At the r2SCAN+D4 level, CaAg11Zn (space group P-1) shows a density of states N(E) averaged over approximately EF ± 0.4 eV of 0.297 states/eV per atom.
At the HSE06 level, neutral antisite In on the Sc sublattice (InSc) in ScRhIn5 (space group P4/mmm) (28 atoms/cell) shows a density of states N(E) averaged over approximately EF ± 0.4 eV of 0.316 states/eV per atom.
According to PBEsol, Ta3InB2 (space group P63/mmc) has a density of states N(E) averaged over approximately EF ± 0.4 eV of 0.291 states/eV per atom.
At the HSE06 level, CaPtSi (space group Pnma) shows a density of states N(E) averaged over approximately EF ± 0.4 eV of 0.346 states/eV per atom.
According to LDA, Ru substituting for Fe in Mo2FeB2 (space group P4/mbm) (1 in 6) has a density of states N(E) averaged over approximately EF ± 0.4 eV of 0.633 states/eV per atom, a spin polarization near EF of -21.31 %, a total spin magnetic moment of the cell of 8.69 μ_B and a highest spin magnetic moment among all atomic sites of 1.512 μ_B.
At the HISS level, Pd substituting for Cu (site 4 of 6) in Cu15In4 (space group P4/mmm) (6.67% Pd) shows a density of states N(E) averaged over approximately EF ± 0.4 eV of 0.231 states/eV per atom.
According to PBEsol, CaCoGa4 (space group P21/m) has a density of states N(E) averaged over approximately EF ± 0.4 eV of 0.518 states/eV per atom.
At the PBEsol level, dinickel germanide (Ni2Ge) (space group P-62m) shows a density of states N(E) averaged over approximately EF ± 0.4 eV of 0.489 states/eV per atom.
According to r²SCAN, Sn substituting for Ge in Sc5Ge3 (space group P63/mcm) (1 in 12) has a density of states N(E) averaged over approximately EF ± 0.4 eV of 0.584 states/eV per atom.
At the PBEsol level, Cu replacing Ga (CuGa) in MnGa4 (space group R-3m) (substitution level 1/24) shows a density of states N(E) averaged over approximately EF ± 0.4 eV of 0.362 states/eV per atom, a total spin magnetic moment of the cell of 0.000 μ_B and a highest spin magnetic moment among all atomic sites of 0.853 μ_B.
According to PBEsol, neutral antisite Ag on the Al sublattice (AgAl) in Ag2AlTe3 (space group Cc) (36 atoms/cell) has a density of states N(E) averaged over approximately EF ± 0.4 eV of 0.517 states/eV per atom.
According to AM05, As substituting for Si in CaPdAlSi2 (space group I-4m2) (1 in 18) has a density of states N(E) averaged over approximately EF ± 0.4 eV of 0.225 states/eV per atom.
According to r2SCAN+D3(BJ)-ATM, neutral antisite Y on the Rh sublattice (YRh) (site 2 of 3) in La2YRh4Sb3 (space group P-4m2) (30 atoms/cell) has a density of states N(E) averaged over approximately EF ± 0.4 eV of 0.558 states/eV per atom.
At the r²SCAN level, Ge replacing P (GeP) in Al4N3P (space group P3m1) (substitution level 1/4) shows a density of states N(E) averaged over approximately EF ± 0.4 eV of 0.131 states/eV per atom.
According to r²SCAN, Ti5V3N2 (space group I4/mmm) has a density of states N(E) averaged over approximately EF ± 0.4 eV of 0.711 states/eV per atom, a Voigt–Reuss–Hill shear modulus of 102.9 GPa, a VRH Young's modulus of 262.1 GPa, an ω_max(Γ) of the simulation cell of 657.9 1/cm, a Poisson's ratio (Hill) of 0.274 and a longitudinal wave speed cL in a polycrystal of 7.981 km/s.
At the LDA level, Y replacing Zr (YZr) in Hf3ZrS7Te (space group P3m1) (substitution level 1/4) shows a density of states N(E) averaged over approximately EF ± 0.4 eV of 0.121 states/eV per atom.
According to N12, Pb substituting for Si (5-fold site) in Mg5Si3 (space group I4/mcm) (8.33% Pb) has a density of states N(E) averaged over approximately EF ± 0.4 eV of 0.352 states/eV per atom.
At the rev-vdW-DF2 level, Ca3Hg2As4 (space group C2/m) shows a density of states N(E) averaged over approximately EF ± 0.4 eV of 0.140 states/eV per atom.
At the LDA level, CaCuBN (space group P4/nmm) shows a density of states N(E) averaged over approximately EF ± 0.4 eV of 0.264 states/eV per atom.
According to WC, a neutral vacancy on the In sublattice (VIn) in Pt5InBi (space group P4/mmm) (28 atoms/cell) has a density of states N(E) averaged over approximately EF ± 0.4 eV of 0.564 states/eV per atom.
At the r²SCAN level, neutral antisite Sn on the Y sublattice (SnY) in Mg2YSnN (space group P4/mmm) (30 atoms/cell) shows a density of states N(E) averaged over approximately EF ± 0.4 eV of 0.142 states/eV per atom.
At the r²SCAN level, Ir replacing Pt (IrPt) in Pt2NiZn (space group I4/mmm) (substitution level 1/16) shows a density of states N(E) averaged over approximately EF ± 0.4 eV of 0.560 states/eV per atom, a spin polarization near EF of -46.35 %, a total spin magnetic moment of the cell of 11.05 μ_B and a highest spin magnetic moment among all atomic sites of 1.065 μ_B.
According to HSE06, a neutral Ni vacancy in Zr2PdNiCu2Ga2 (space group P-4m2) (32-atom cell) has a density of states N(E) averaged over approximately EF ± 0.4 eV of 0.317 states/eV per atom.
At the r²SCAN level, Nb3N (space group Pnma) shows a density of states N(E) averaged over approximately EF ± 0.4 eV of 0.473 states/eV per atom.
At the HSE06+D3(BJ) level, Ga replacing vanadium (Ga(V)) (site 2 of 2) in TaV2SnS8 (space group P2/m) (substitution level 1/4) shows a density of states N(E) averaged over approximately EF ± 0.4 eV of 0.206 states/eV per atom, a spin polarization near EF of 62.55 %, a total spin magnetic moment of the cell of 4.007 μ_B and a highest spin magnetic moment among all atomic sites of 1.788 μ_B.
At the PBEsol level, neutral antisite Au on the Pd sublattice (AuPd) in Pd2AuSn4 (space group R-3m) (28 atoms/cell) shows a density of states N(E) averaged over approximately EF ± 0.4 eV of 0.354 states/eV per atom.
At the PBEsol level, Co2Pt (space group P-3m1) shows a density of states N(E) averaged over approximately EF ± 0.4 eV of 0.940 states/eV per atom, a spin polarization near EF of -60.33 % and a highest spin magnetic moment among all atomic sites of 1.836 μ_B.
At the MS-B86bl level, Ba3Mn2CoO9 (space group R3m) shows a density of states N(E) averaged over approximately EF ± 0.4 eV of 0.241 states/eV per atom, a spin polarization near EF of -74.59 % and a highest spin magnetic moment among all atomic sites of 2.614 μ_B.
At the r²SCAN level, Al4Ti3C6 (space group R-3m) shows a density of states N(E) averaged over approximately EF ± 0.4 eV of 0.155 states/eV per atom.
At the r2SCAN+rVV10 level, a neutral vacancy on the Sc sublattice (VSc) in ScTiCu4Al2 (space group P4/mmm) (32 atoms/cell) shows a density of states N(E) averaged over approximately EF ± 0.4 eV of 0.398 states/eV per atom.
At the optB88-vdW level, A15 Ta3Au (remark: doubtful: the average over energy may be far from the value at the Fermi level itself, and can even change the other way) shows a density of states N(E) averaged over approximately EF ± 0.4 eV of 1.120 states/eV per atom.
At the PBEsol level, Hf2Ti2VSe10 (space group C2/m) shows a density of states N(E) averaged over approximately EF ± 0.4 eV of 0.377 states/eV per atom, a spin polarization near EF of 45.02 % and a highest spin magnetic moment among all atomic sites of 1.479 μ_B.